Computed values

| Compound | Functional | Remark | Further energy gain over its best ordinary site (at a site where it displaces an atom of the sheet, at coarser settings) [eV] |
|---|---|---|---|
| one P atom on free-standing pristine monolayer 1H-WSe2 | r2SCAN+rVV10 | not checked against measurements | 2.15 |